Simulation summary

compound  system  method  remark  result
C vacancy near the interface of SiO2 on the (11-20) face of 4H-SiC  0.7 Å into the 4H-SiC from interface 1, at a site bonded to 4 Si  TASK  one site in one model; the defect moves or rebonds away from this site; includes a wider rearrangement of the stack; the same calculation in HSE06 missed its lab check  Fermi level above the 4H-SiC VBM at which charge states +1 and 0 have equal formation energy 0.21 eV; Fermi level above the 4H-SiC VBM at which charge states 0 and -1 have equal formation energy 2.49 eV
C vacancy near the interface of Al2O3 on the (0001) face of 4H-SiC  1.4 Å into the 4H-SiC from interface 1, the Si face, (0001), of 4H-SiC against Al2O3, at a site bonded to 4 Si  TASK  one site in one model; one charge is only metastable; the defect moves or rebonds away from this site; not converged with the cell's size; the same calculation in HSE06 missed its lab check  Fermi level above the 4H-SiC VBM at which charge states +4 and +2 have equal formation energy -0.12 eV; Fermi level above the 4H-SiC VBM at which charge states +3 and +2 have equal formation energy -0.26 eV